Computed values

- cubic GaP (#216), (1 1 1)-oriented surface, 18.9 Å slab cleaved between layers 2.36 Å apart to expose Ga and P on opposite faces, positions optimized in the 1×1 cell, gallium lying 0.66 Å below the highest atom of the phosphorus face: r2SCAN (remark: may depend on the slab's thickness) out-of-plane displacement Δz from the bulk site (positive outward) 0.07 Å, in-plane displacement from the bulk position 0.00 Å, q_Bader 0.89 e, minimum Ga-P distance 2.322 Å, atomic magnetic moment 0.00 Bohr magnetons